formula; symmetry; system; functional; remark; result
clean (0001)-oriented α-Al₂O₃ surface; -; F atom (bonded to Xe, and to Al of the surface) of intact adsorbed XeF2, adsorption density 0.73 nm⁻²; r2SCAN ΔSCF on r2SCAN+rVV10 geometries; "not checked against measurements; at best metastable, as a reacted form is lower; less sure, as electrons probably drifted into a level that the hole pulls down"; "core-level F 1s binding-energy shift (relative to F bonded to Xe in gaseous XeF2) -0.47 eV; final-state (screening) part of the F 1s shift (relative to F bonded to Xe in gaseous XeF2) -1.15 eV"
HfO₂(1̄11) (monoclinic, hydroxylated, 2.3 terminal OH nm⁻² + 2.3 bridging OH nm⁻²); -; "F atom (in CHF; bonded to C) of reacted CF2 (split into CHF (with H from the slab, on O) and F (on Hf)), adsorption density 0.76 nm⁻²"; PBEsol ΔSCF on r2SCAN+rVV10 geometries; "not checked against measurements; other products may be lower; less sure, as electrons probably drifted into a level that the hole pulls down"; core-level F 1s binding-energy shift (relative to F bonded to C in gaseous CF2) -2.01 eV
bare Co(0001) slab; -; "F atom (bonded to C; one of 6 alike) of intact adsorbed hexafluorobutadiene, adsorption density 1.19 nm⁻²"; PBEsol ΔSCF on r2SCAN+rVV10 geometries; not checked against measurements; core-level F 1s binding-energy shift (relative to F bonded to C in gaseous C4F6, 1.35 Å from its heavy neighbour, after adding the adsorbate-free surface's work function) -2.53 eV
diamond cubic Si; Fd3̄m, cubic; (Ga_Si + Fᵢ) complex, charge 0, atom: F with 1 Si at 1.66 Å and 1 Ga at 1.99 Å, part of the defect; r2SCAN ΔSCF; "such values missed their lab check, which had only other elements; one k-point can split like atoms by about 0.3 eV"; "core-level F 1s binding-energy shift (relative to interstitial F at charge +1) -1.52 eV; initial-state part of the F 1s shift (relative to interstitial F at charge +1) -1.57 eV; final-state (screening) part of the F 1s shift (relative to interstitial F at charge +1) 0.05 eV"
bare (110) face of NiAl; -; "F atom (bonded to Ta; one of 3 alike) of intact adsorbed TaF5, adsorption density 1.08 nm⁻²"; PBEsol ΔSCF on r2SCAN+rVV10 geometries; not checked against measurements; core-level F 1s binding-energy shift (relative to F bonded to Ta in gaseous TaF5, 1.88 Å from its heavy neighbour, after adding the adsorbate-free surface's work function) -2.80 eV
amorphous SiO₂ with 4.1 Si-CH₃ groups/nm²; -; F atom (bonded to Si of the surface) of reacted F2 (split into F (on Si) and CH3F (with CH3 from the slab, with no bond to the surface)), adsorption density 0.69 nm⁻²; HSE06 ΔSCF on r2SCAN+rVV10 geometries; "not checked against measurements; one small patch, and a learned potential made the glass; other products may be lower"; core-level F 1s binding-energy shift (relative to F bonded to F in gaseous F2) -5.14 eV
bare β-Si3N4(0001); -; "F atom (bonded to Si of the surface; one of 2 alike) of reacted WF6 (split into F4W (on N and Si) and 2 × F (on Si)), coverage 0.67 per nm²"; r2SCAN ΔSCF on r2SCAN+rVV10 geometries; "not checked against measurements; the surface is metastable, as it has a lower form; other products may be lower"; "core-level F 1s binding-energy shift (relative to F bonded to W in gaseous WF6) -1.67 eV; initial-state part of the F 1s shift (relative to F bonded to W in gaseous WF6) -1.17 eV; final-state (screening) part of the F 1s shift (relative to F bonded to W in gaseous WF6) -0.50 eV"
bare Ir(111) slab; -; "F atom (in F5Mo; bonded to Mo, and to Ir of the surface; one of 2 alike) of the adsorbed product of the step MoF6 → MoF5* + F*, adsorption density 0.98 nm⁻²"; PBEsol ΔSCF on r2SCAN+rVV10 geometries; "not checked against measurements; the product may have lower forms"; core-level F 1s binding-energy shift (relative to F bonded to Mo in gaseous MoF6, after adding the adsorbate-free surface's work function) -4.29 eV
clean CoSi₂(111) with the surface stacking sequence Si/Co/Si; -; "F atom (in F3S; bonded to S; one of 3 alike) of reacted SF6 (split into F3S (on Co) and 3 × F (on Si)), adsorption density 0.91 nm⁻²"; PBEsol ΔSCF on r2SCAN+rVV10 geometries; "not checked against measurements; other products may be lower"; core-level F 1s binding-energy shift (relative to F bonded to S in gaseous SF6, after adding the adsorbate-free surface's work function) -3.23 eV
CaF2; Fm-3m; O on F's site next to O on F's site, charge 0, atom: F with 4 Ca at 2.30 to 2.46 Å, 3.1 Å from the defect; HSE06 ΔSCF on r2SCAN geometries; such values missed their lab check, which had only other elements; core-level F 1s binding-energy shift (relative to the perfect crystal) 0.13 eV
bare W(110) slab; -; "F atom (bonded to 3 W of the surface; one of 2 alike) of reacted SF6 (split into FS (on W) and 5 × F (on W)), adsorption density 0.88 nm⁻²"; RPBE ΔSCF on r2SCAN+rVV10 geometries; "not checked against measurements; other products may be lower"; core-level F 1s binding-energy shift (relative to F bonded to S in gaseous SF6, after adding the adsorbate-free surface's work function) -5.29 eV
cubic Y₂O₃; Ia3̄, cubic; (F_O + v_Y) complex, charge -2, on the Y site with 6 O at 2.28 Å, atom: F with 3 Y at 2.26 to 2.40 Å and 2 O at 2.79 to 2.81 Å, part of the defect; r2SCAN ΔSCF; such values missed their lab check, which had only other elements; "core-level F 1s binding-energy shift (relative to F on O's site at charge +1) -1.39 eV; initial-state part of the F 1s shift (relative to F on O's site at charge +1) -1.47 eV; final-state (screening) part of the F 1s shift (relative to F on O's site at charge +1) 0.08 eV"
bare Cu(111) slab; -; "F atom (bonded to Mo; F-Mo 1.86 Å) of intact adsorbed MoF6, adsorption density 1.14 nm⁻²"; PBEsol ΔSCF on r2SCAN+rVV10 geometries; "not checked against measurements; a charge-transfer final state, so the main line may lie higher"; core-level F 1s binding-energy shift (relative to F bonded to Mo in gaseous MoF6, after adding the adsorbate-free surface's work function) -4.83 eV
bare Mo(110); -; "F atom (in F3Si; bonded to Si) of reacted SiF4 (split into F3Si (on Mo) and F (on Mo)), coverage 0.89 per nm²"; RPBE ΔSCF on r2SCAN+rVV10 geometries; "not checked against measurements; other products may be lower"; core-level F 1s binding-energy shift (relative to F bonded to Si in gaseous SiF4, after adding the adsorbate-free surface's work function) -4.05 eV
Ru(0001) surface with a 1/4 ML p(2×2) oxygen adlayer in hcp hollow sites; -; "F atom (in F3S, which has no bond to the surface; bonded to S; one of 3 alike) of reacted SF6 (split into F3S (with no bond to the surface) and 3 × F (on Ru)), adsorption density 0.99 nm⁻²"; r2SCAN ΔSCF on r2SCAN+rVV10 geometries; "not checked against measurements; other products may be lower; a charge-transfer final state, so the main line may lie higher"; "core-level F 1s binding-energy shift (relative to F bonded to S in gaseous SF6, after adding the adsorbate-free surface's work function) -2.61 eV; final-state (screening) part of the F 1s shift (relative to F bonded to S in gaseous SF6, after adding the adsorbate-free surface's work function) -2.79 eV"
ordered Hf₀.₅Zr₀.₅O₂; Pc, monoclinic; (C_O + F_O) complex, polar orthorhombic phase, Hf and Zr in alternate (001) planes, charge +1, on the O site with 2 Zr at 2.04 to 2.16 Å and 1 Hf at 2.13 Å and the O site with 2 Hf at 2.04 to 2.13 Å and 1 Zr at 2.17 Å, atom: F with 2 Hf at 2.14 to 2.21 Å, 1 Zr at 2.46 Å and 4 O at 2.53 to 2.75 Å, part of the defect; r2SCAN ΔSCF; such values missed their lab check, which had only other elements; "core-level F 1s binding-energy shift (relative to F on O's site at charge +1) -0.30 eV; initial-state part of the F 1s shift (relative to F on O's site at charge +1) -0.25 eV; final-state (screening) part of the F 1s shift (relative to F on O's site at charge +1) -0.05 eV"
ZrO₂(1̄11) (monoclinic, clean surface); -; "F atom (in C4F4; bonded to C; F-C 1.35 Å; one of 2 alike) of reacted hexafluorobutadiene (split into C4F4 (on O and Zr) and 2 × F (on Zr)), adsorption density 0.75 nm⁻²"; HSE06 ΔSCF on r2SCAN+rVV10 geometries; "not checked against measurements; other products may be lower"; core-level F 1s binding-energy shift (relative to F bonded to C in gaseous C4F6, 1.35 Å from its heavy neighbour) -1.64 eV
bare C54-TiSi2(001); -; "F atom (in F3S; bonded to S; F-S 1.73 Å) of reacted SF6 (split into F3S (on Si) and 3 × F (on Ti)), coverage 0.64 per nm²"; PBEsol ΔSCF on r2SCAN+rVV10 geometries; "not checked against measurements; the thin slab distorts; the surface is metastable, as it has a lower form; other products may be lower; a charge-transfer final state, so the main line may lie higher"; core-level F 1s binding-energy shift (relative to F bonded to S in gaseous SF6, after adding the adsorbate-free surface's work function) -7.27 eV
4H-SiC; P63mc; B on Si's site next to F on C's site, 4H polytype, charge +2, on the Si site with 4 C at 1.88 to 1.89 Å and the C site with 4 Si at 1.88 to 1.90 Å, atom: F with 3 Si at 1.93 to 2.33 Å, part of the defect; HSE06 ΔSCF on r2SCAN geometries; such values missed their lab check, which had only other elements; core-level F 1s binding-energy shift (relative to F on C's site at charge +1) 0.59 eV
2H-MoS₂; -; (F_S + N_S) complex, 2H polytype, at the measured lattice, charge 0, atom: F with 3 Mo at 2.27 Å and 1 N at 2.41 Å, part of the defect; PBEsol ΔSCF on r2SCAN geometries; such values missed their lab check, which had only other elements; core-level F 1s binding-energy shift (relative to F on S's site at charge -1) 1.17 eV
TiN(111) with a mixed O/OH termination (O:OH = 2:1) filling all sites of the next N layer; -; "F atom (bonded to Ti of the surface; accepting an H bond from O) of reacted NF3 (split into F2N (on Ti) and F (on Ti)), adsorption density 1.08 nm⁻²"; r2SCAN ΔSCF on r2SCAN+rVV10 geometries; "not checked against measurements; an idealized termination; other products may be lower"; "core-level F 1s binding-energy shift (relative to F bonded to N in gaseous NF3, after adding the adsorbate-free surface's work function) -6.75 eV; initial-state part of the F 1s shift (relative to F bonded to N in gaseous NF3, after adding the adsorbate-free surface's work function) -3.64 eV; final-state (screening) part of the F 1s shift (relative to F bonded to N in gaseous NF3, after adding the adsorbate-free surface's work function) -3.11 eV"
wurtzite GaN; -; (F_N + Hᵢ) complex, charge +1, atom: F with 2 Ga at 1.93 to 1.94 Å, part of the defect; HSE06 ΔSCF on r2SCAN geometries; such values missed their lab check, which had only other elements; core-level F 1s binding-energy shift (relative to F on N's site at charge +2) -1.19 eV
bare (110) face of RuAl; -; F atom (bonded to 2 Al and Ru of the surface) of reacted WF6 (split into F4W (on Al and Ru) and 2 × F (on Al and Ru)), adsorption density 1.00 nm⁻²; PBEsol ΔSCF on r2SCAN+rVV10 geometries; "not checked against measurements; other products may be lower"; core-level F 1s binding-energy shift (relative to F bonded to W in gaseous WF6, after adding the adsorbate-free surface's work function) -3.82 eV
clean amorphous InGaZnO₄; -; F atom (bonded to Zn of the surface) of intact adsorbed ClF3, adsorption density 0.86 nm⁻²; r2SCAN ΔSCF on r2SCAN+rVV10 geometries; "not checked against measurements; one small patch, and a learned potential made the glass; partly dissociated, with a bond stretched by over 18%; at best metastable, as a reacted form is lower"; "core-level F 1s binding-energy shift (relative to F bonded to Cl in gaseous ClF3, 1.71 Å from its heavy neighbour) -2.60 eV; initial-state part of the F 1s shift (relative to F bonded to Cl in gaseous ClF3, 1.71 Å from its heavy neighbour) -0.72 eV; final-state (screening) part of the F 1s shift (relative to F bonded to Cl in gaseous ClF3, 1.71 Å from its heavy neighbour) -1.88 eV"